First-principles data

2H-tungsten disulfide, point defect As_i by r2SCAN+rVV10 -> nearest-neighbour As–S distance, charge state +2 2.47 angstrom, nearest-neighbour As–S distance, charge state -1 2.06 angstrom
greenockite (cadmium sulfide), point defect As_Cd by HSE06 hybrid DFT -> nearest-neighbour As–S distance, charge state +3 2.20 angstrom, displacement of As from the lattice site in charge state +3 0.01 angstrom, nearest-neighbour As–S distance, charge state +2 2.34 angstrom, displacement of As from the lattice site in charge state +2 0.01 angstrom, nearest-neighbour As–S distance, charge state +1 2.44 angstrom, displacement of As from the lattice site in charge state +1 0.02 angstrom